DFT results

DFT-PBEsol gives TiGeO4 (Cmmm) (on the lattice of SnGeO4) a shear modulus (Hill average) of 106.7 GPa, a Young's modulus (Hill average) of 261.5 GPa, a Poisson's ratio (Hill average) of 0.225, a longitudinal speed of sound in a polycrystal of 7.967 km/s and a transverse speed of sound in a polycrystal of 4.746 km/s. optB88-vdW gives 4H-SnS2 (P63mc) a shear modulus (Hill average) of 22.34 GPa, a Young's modulus (Hill average) of 55.90 GPa, an elastic constant C11 of 114.3 GPa, an elastic constant C12 of 30.78 GPa and an elastic constant C13 of 17.17 GPa. PET-OMat-S (machine-learned potential) predicts that ScAlPAs (Cc) has a shear modulus (Hill average) of 15.76 GPa, a Young's modulus (Hill average) of 43.69 GPa, a Poisson's ratio (Hill average) of 0.386, a longitudinal speed of sound in a polycrystal of 5.332 km/s, a transverse speed of sound in a polycrystal of 2.299 km/s and an elastic Debye temperature of 265.4 K. PET-OMat-S (machine-learned potential) predicts that NaRbNbSe2 (P3m1) has a shear modulus (Hill average) of 7.82 GPa, a Young's modulus (Hill average) of 21.01 GPa, an elastic constant C11 of 42.74 GPa, an elastic constant C12 of 17.63 GPa, an elastic constant C13 of 10.57 GPa and an elastic constant C33 of 38.94 GPa. DFT-PBEsol predicts that InGaAsBi (Pmm2) (same cell size and shape as InGaAsSb) has a shear modulus (Hill average) of 19.46 GPa, a Young's modulus (Hill average) of 52.64 GPa, a Poisson's ratio (Hill average) of 0.352, a longitudinal speed of sound in a polycrystal of 3.533 km/s, a transverse speed of sound in a polycrystal of 1.686 km/s and an elastic Debye temperature of 185.0 K. In experiments on NaF (Fm-3m), the shear modulus is 31 GPa (polycrystal, 298 K) and the Young's modulus is 76 GPa. In experiments on NaF (NaCl structure, Fm-3m), the Poisson's ratio is 0.236 (polycrystal, 298 K, Voigt-Reuss-Hill average of single-crystal constants, from single-crystal elastic constants). DFT (LDA) predicts that NaF (P6_3/mmc) has a shear modulus (Hill average) of 14.04 GPa, a Young's modulus (Hill average) of 38.41 GPa, an energy relative to the rocksalt structure of 68.42 meV/atom and a Poisson's ratio (Hill average) of 0.368. MACE-MPA-0 (machine-learned potential) gives NaMn2InTe4 (I-42m) a shear modulus (Hill average) of 7.92 GPa, a Young's modulus (Hill average) of 21.92 GPa, a Poisson's ratio (Hill average) of 0.384, a longitudinal speed of sound in a polycrystal of 3.085 km/s, a transverse speed of sound in a polycrystal of 1.341 km/s and an elastic Debye temperature of 136.9 K. MACE-MPA-0 (machine-learned potential) predicts that PtCuAl (P3m1) has a shear modulus (Hill average) of 48.42 GPa, a Young's modulus (Hill average) of 130.9 GPa, an elastic constant C11 of 197.9 GPa, an elastic constant C12 of 111.9 GPa, an elastic constant C13 of 113.2 GPa and an elastic constant C33 of 271.1 GPa. PBE+D3(BJ) predicts that Hf2ZrSSe5 (P3m1) has a shear modulus (Hill average) of 27.22 GPa, a Young's modulus (Hill average) of 65.77 GPa, an elastic constant C11 of 122.9 GPa, an elastic constant C12 of 24.29 GPa and an elastic constant C13 of 9.21 GPa. PET-MAD-S 1.6 (machine-learned potential) predicts that VNbCSi (R3m) has a shear modulus (Hill average) of 92.30 GPa, a Young's modulus (Hill average) of 238.9 GPa, an elastic constant C11 of 292.9 GPa, an elastic constant C12 of 114.2 GPa, an elastic constant C13 of 153.2 GPa and an elastic constant C33 of 326.7 GPa. PET-OMat-S (machine-learned potential) predicts that ordered Ge1.5Si1.5N4 (C2) has a shear modulus (Hill average) of 126.9 GPa and a Young's modulus (Hill average) of 318.2 GPa. PET-OMat-S (machine-learned potential) predicts that Sn2Pb3Si3 (Pm) (remark: doubtful: it relaxed to a cell whose proportions differ from the given one's by over 8%) has a shear modulus (Hill average) of 12.02 GPa, a Young's modulus (Hill average) of 32.61 GPa, a Poisson's ratio (Hill average) of 0.357, a longitudinal speed of sound in a polycrystal of 2.961 km/s, a transverse speed of sound in a polycrystal of 1.396 km/s and an elastic Debye temperature of 147.7 K. Experiment gives AlSb (F-43m) a shear modulus of 32.5 GPa (isotropic average), a Young's modulus of 83 GPa (polycrystal, 298 K), a C11 of 87.69 GPa (zinc blende, 300 K), a C12 of 44.27 GPa (single crystal, 300 K) and a C44 of 41.55 GPa (sphalerite, 300 K, ultrasonic wave propagation). rev-vdW-DF2 predicts that AlSb (F-43m) has a shear modulus (Hill average) of 28.86 GPa, a Young's modulus (Hill average) of 72.39 GPa, an elastic constant C11 of 76.12 GPa, an elastic constant C12 of 35.49 GPa and an elastic constant C44 of 36.53 GPa. SevenNet-l3i5 (machine-learned potential) predicts that WCo3Si4 (R3) has a shear modulus (Hill average) of 64.30 GPa, a Young's modulus (Hill average) of 174.4 GPa, an elastic constant C11 of 290.7 GPa, an elastic constant C12 of 165.2 GPa, an elastic constant C13 of 148.7 GPa and an elastic constant C33 of 311.8 GPa. PET-OMAD-S (machine-learned potential) gives AlGa2P2As (Imm2) a shear modulus (Hill average) of 41.19 GPa and a Young's modulus (Hill average) of 104.2 GPa. MACE-MPA-0 (machine-learned potential) gives PtMn3 (Pm-3m) (same cell size and shape as PtNi3) a shear modulus (Hill average) of 116.1 GPa, a Young's modulus (Hill average) of 283.2 GPa, an elastic constant C11 of 260.4 GPa, an elastic constant C12 of 122.1 GPa, an elastic constant C44 of 164.2 GPa and a Poisson's ratio (Hill average) of 0.219.